{"formula": "hexagonal WMo3Te6Se2", "sg": "P-6m2, No. 187", "case": "mobile holes (h⁺)", "xc": "r²SCAN+SOC", "remark": "The undoped crystal's own electrons and holes change the coefficient by 10 μV/K or more up to 10¹⁹ per cm³ at 600 K and up to 10²⁰ at 900 K, and the second set's often at heavier doping and lower temperature too. Those values, of which some even have their sign reversed, hang on the gap, and on giving electrons and holes the same relaxation time. r2SCAN usually makes a gap too narrow", "peak thermoelectric power factor per relaxation time at 300 K [×10¹⁰ W/(m K² s)]": 6.8, "peak thermoelectric power factor per relaxation time at 600 K [×10¹⁰ W/(m K² s)]": 15, "peak thermoelectric power factor per relaxation time at 900 K [×10¹⁰ W/(m K² s)]": 29}
{"formula": "rhombohedral AlN", "sg": "R3m, No. 160", "case": "mobile holes (h⁺)", "xc": "HSE06+SOC", "peak thermoelectric power factor per relaxation time at 300 K [×10¹⁰ W/(m K² s)]": 17, "peak thermoelectric power factor per relaxation time at 600 K [×10¹⁰ W/(m K² s)]": 41, "peak thermoelectric power factor per relaxation time at 900 K [×10¹⁰ W/(m K² s)]": 64}
{"formula": "rhombohedral BaCu4As2", "sg": "R-3m, No. 166", "case": "mobile electrons", "xc": "r²SCAN+SOC", "remark": "The undoped crystal's own electrons and holes change the coefficient by 10 μV/K or more up to 10²¹ per cm³ at 300 K, up to 10²¹ at 600 K and up to 10²¹ at 900 K, and the second set's often at heavier doping and lower temperature too. Those values hang on the overlap, and on giving electrons and holes the same relaxation time. r2SCAN can close a real gap", "peak thermoelectric power factor per relaxation time at 900 K [×10¹⁰ W/(m K² s)]": 2.2}
{"formula": "rhombohedral MgS", "sg": "R3m, No. 160", "case": "mobile electrons", "xc": "r²SCAN+SOC", "(PF/τ)_max (600 K, abs(S) ≥ 100 μV/K) [×10¹⁰ W/(m K² s)]": 7.2, "(PF/τ)_max (900 K, abs(S) ≥ 100 μV/K) [×10¹⁰ W/(m K² s)]": 30}